DFT results

Calculations on the reaction O-H* + (O)2Ti(OiPr)2* → (O)3Ti(OiPr)* + iPrOH (later ligand exchange; following O-H* + Ti(OiPr)4 → O-Ti(OiPr)3* + iPrOH and then O-H* + O-Ti(OiPr)3* → (O)2Ti(OiPr)2* + iPrOH; the grafted Ti is bonded to two O of the surface) on anatase TiO$_2$(001) with a terminal hydroxyl coverage of 4.7 OH/nm² (1.28 nm² surface cell) with r2SCAN+rVV10 (remark: may be largely strain) yield a ZPE(separated products) − ZPE(initial state) of 0.03 eV.
Calculations on one H2O molecule in a-SiCN:H (21 at.% H, Si$_{46}$N$_{32}$C$_{26}$H$_{28}$) with PBE0-D3(BJ) on r2SCAN+rVV10 geometries (remark: not checked against measurements; the glass is a bond-switching model; for the intact gas, which may also react with the glass) yield a ΔE$_{sol}$ (free gas → lowest-energy site, negative if exothermic, median over 5 cells) of -0.70 eV.
With r²SCAN, we obtain for wurtzite AlN with Y on 8.33% of the cation sites, with the dopants filling adjacent basal planes in turn (stress-free, Al44Y4N48 cell, single domain) (remark: not checked against measurements) an elastic tensor component C$_{11}$ of 355 GPa, an elastic tensor component C$_{12}$ of 131 GPa, an elastic tensor component C$_{13}$ of 113 GPa, an elastic tensor component C$_{33}$ of 332 GPa and an elastic tensor component C$_{44}$ of 98 GPa.
With CCSD(T)//ωB97X-D3(BJ), we obtain for the gas-phase dissociative electron attachment e⁻ + GeH(vinyl) → GeH⁻ + C2H3 (remark: not checked against measurements) a thermodynamic threshold energy at 0 K of 2.00 eV.
With HSE, we obtain for V_O in amorphous In-Ga-O (In:Ga = 1:5 at. ratio) (180-atom cell, configuration 2, Fermi energy at the conduction band edge, ½O$_2$ reference) (remark: a learned potential made the glass; not checked against measurements) a sum of the lowest formation energy and the long-range migration barrier, charge +2 of 4.46 eV.
With r2SCAN+rVV10 + SOC, we obtain for Si on Ga's site in free-standing monolayer GaSe (remark: such values missed their lab check) a (+/-) transition level above the valence band of 1.89 eV, a (+/-) transition level below the conduction band of 0.68 eV and an ε(+1/-1) vs. vacuum of -4.17 eV.
With r²SCAN, we obtain for an In atom (bonded to 6 O at 2.18 to 2.31 Å) in amorphous In-Zn oxide (In:Zn = 1:3) (defect-free, quenched sample 1) (remark: such values missed their lab check, which had only other elements; a learned potential made the glass) a C_Q(¹¹⁵In) of 130 MHz and an electric field gradient asymmetry parameter of 0.53.
Calculations on substitutional W_Hf defect at the (010) 180° domain wall of Pca2_1 HfO$_2$ (tetragonal order reversed and polar layers in registry across the DW (local Pbca structure), defect charge +2, site (0, 0, 0) of the nonpolar reference cell, 1 defect/53 Å² of DW, DW propagation by O displacement across the cation plane) with r2SCAN on r2SCAN+rVV10 geometries (remark: not checked against measurements; uncorrected for its images' field, which can attract the wall) yield an E$_b$ (wall step through the defect, easier direction) of 0.973 eV, a barrier to the wall stepping through the defect in the less favorable direction of 1.015 eV, an overall energy barrier for the domain wall to pass the defect, easier direction of 1.193 eV and an overall DW propagation barrier across the defect site (harder direction) of 1.195 eV.
Calculations on CCN(a) → C2(a) + N(a) on the Si-terminated (112) face of the tetragonal polymorph of MoSi$_2$ with harmonic transition-state theory on optB88-vdW//rev-vdW-DF2 (remark: the same calculation in rev-vdW-DF2 missed its lab check on barriers; the surface itself rearranges; a much lower path may exist) yield a common logarithm of the rate constant of the back reaction in s⁻¹ per site, at 300 °C and unit coverages of 0.8.
Calculations on gaseous Zn(GeH3)Cl (name: chloro(germyl)zinc) with ωB97M-V without VV10//ωB97X-D3(BJ) yield an electric dipole moment of 2.09 D.
Calculations on a Zn atom (bonded to 4 O; 3.52 Å from the defect) at interstitial H (charge -1; as H on metal; nearest metals Zn at 1.6 Å, In at 1.9 Å, Zn at 2.9 Å, In at 3.1 Å and Ga at 3.2 Å) in a-InGaZnO$_4$ model prepared by cooling at 270 K/ps with HSE06 on r2SCAN geometries (remark: such values missed their lab check; a learned potential made the glass; usually not the lowest form at this charge) yield a ⁶⁷Zn quadrupolar coupling constant C_Q of 12.7 MHz.
Calculations on gaseous LuBr2 (name: lutetium dibromide) with ωB97M-V//ωB97X-D3(BJ) yield an energy of the relaxed cation relative to the cation at the neutral geometry of -0.13 eV and an anion relaxation energy (E$_{relaxed}$ − E$_{neutral}$ geometry) of -0.21 eV.
With r2SCAN ΔSCF on r2SCAN+rVV10 geometries, we obtain for a C atom (bonded to 3 H and C; C-C 1.51 Å) of intact adsorbed acetylacetone (enol) on bare Rh(111) (coverage 1.01 per nm²) (remark: not checked against measurements) a core-level C 1s binding-energy shift (relative to C bonded to 3 H and C in gaseous Hacac, 1.50 Å from its heavy neighbour, after adding the adsorbate-free surface's work function) of -1.47 eV, an initial-state part of the C 1s shift (relative to C bonded to 3 H and C in gaseous Hacac, 1.50 Å from its heavy neighbour, after adding the adsorbate-free surface's work function) of 0.80 eV and a final-state (screening) part of the C 1s shift (relative to C bonded to 3 H and C in gaseous Hacac, 1.50 Å from its heavy neighbour, after adding the adsorbate-free surface's work function) of -2.27 eV.
Calculations on aqueous [Hf(C6H4O2)(OH)3(H2O)]⁻ (distorted octahedral, singlet, ligand bound by 2 phenolic O; ligand, in any protonation state: catecholate) with B3LYP-D4/C-PCM with no outer waters yield a highest harmonic vibrational frequency of 3852 1/cm.
With a collision-limit estimate on CCSD(T)//PBE0-D3(BJ), we obtain for the gas-phase reaction InCl2(SMe) → InCl2 + SMe (remark: not checked against measurements) a log10 k$_∞$ (s⁻¹), upper bound, 200 °C of -11.6, a log10 k$_∞$ (s⁻¹), upper bound, 300 °C of -6.3 and a log10 k$_∞$ (s⁻¹), upper bound, 400 °C of -2.6.
With RPBE, we obtain for atomic Cl adsorbed on Ru(0001), with a quarter layer of O in hcp hollows (2×2) (coverage of 0.99 × 10¹⁴ cm⁻²) (remark: not checked against measurements) an energy of adsorption, negative when adsorption is favorable of -2.88 eV and a ΔE$_{ads}$ relative to ½ Cl$_2$(g) of -1.58 eV.
Calculations on one I atom filling a single Al vacancy 2.2 Å beneath the Al/Ir-terminated (110) facet of IrAl with BEEF-vdW on rescaled rev-vdW-DF2 geometries (remark: the same calculation in rev-vdW-DF2 missed its lab check on pure metals; metastable, as the impurity lies over 1 eV lower away from the site) yield an energy to replace one aluminum atom with iodine, referred to gaseous HI less half a molecule of H$_2$ and to solid aluminum of 6.32 eV and an impurity segregation energy, E(this site) − E(same site type 4.4 Å deep) of -1.05 eV.
With r²SCAN, we obtain for a suspended (111)-oriented film, 2.97 nm in thickness, of Nb (Im$\bar{3}$m) (31-layer slab) (remark: this method missed its lab check on elements' work functions) an electron work function of 3.82 eV.
With r2SCAN with a full core hole, we obtain for an O atom (neighbours Zn at 1.91 Å (which has 4 O), Zn at 2.08 Å (4 O), In at 2.09 Å (5 O), In at 2.22 Å (5 O)) in amorphous 2:1:2 indium-gallium-zinc oxide (undefected host, quenched structure no. 3, broadening width 1 eV, energies corrected to reproduce the experimental peak in ZnO) (remark: not checked against measurements; a learned potential made the glass) a X-ray absorption cross-section σ at O K-edge peak 1 of 3 of 1.00 Mb, an absolute height of the 2nd of 3 peaks in the oxygen K-edge absorption spectrum of 0.87 Mb and an O K-edge XANES intensity at the top of peak 3 of 3 (as a cross section) of 0.56 Mb.
With HSE, we obtain for an O vacancy near the interface of amorphous HfO2 on amorphous InGaZnO4 (1.8 Å into the amorphous HfO2 from interface 1, at a site bonded to 3 Hf) (remark: one site in one model; a charge may be bound only by the small cell) a net magnetic moment (spin only) in charge state 0 of 0.00 Bohr magnetons and a minimum Hf–Hf distance across the vacancy (q = 0) of 3.25 angstrom.
Calculations on CoH(CO)⁺ → CO⁺ + CoH (gas phase) with ωB97M-V//ωB97X-D3(BJ) (remark: not checked against measurements; the double hybrid and the other functionals disagree; a ground state's spin is unsure) yield a fragmentation energy at 0 K of 7.31 eV.
Calculations on the reaction O-H* + Hf(MeCp)2Me(OMe) → O-Hf(MeCp)2(OMe)* + CH4 (Hf(MeCp)2Me(OMe) = methoxo(methyl)bis(methylcyclopentadienyl)hafnium) at a full inhibitor layer of trimethoxy(propyl)silane (bound by Si(nPr)(OMe)3 + H* → SiC5H13O2* + CH4O; 2.8 per nm²) on a-SiO$_2$ (4.1 OH/nm²) (1.45 nm² supercell, gas pressure 10 Pa) with transition-state theory on optB88-vdW//r2SCAN+rVV10 (remark: not checked against measurements; a structure isn't fully relaxed; from a constrained structure, not a true saddle; one patch of a glass that a learned potential made; the slab has a lower form; with estimated vibrations) yield a log10 of the rate constant from the adsorbed state in s⁻¹ at 250 °C of -29.1.
Calculations on Sr-substituted polar orthorhombic Hf$_{0.5}$Zr$_{0.5}$O$_2$ with Sr on 3.12% of cation sites and 1.56% of the O sites vacant to compensate it (zero stress, single Zr$_{16}$Hf$_{15}$SrO$_{63}$ SQS, homogeneous polarization switching via Pbcm, O ions crossing the cation planes) with HSE06 on r2SCAN+rVV10 geometries yield a theoretical energy gap (at the transition state) of 4.97 eV.
With LAK, we obtain for SrAg2Ge2 (I4/mmm) (r2SCAN structure) a ρλ along the a axis at constant λ of 18.6 ×10⁻¹⁶ Ω m², a ρλ along the c axis at constant λ of 13.1 ×10⁻¹⁶ Ω m² and a resistivity scaling figure of merit ρλ (constant-λ approximation, from orientation-averaged σ) of 16.3 ×10⁻¹⁶ Ω m².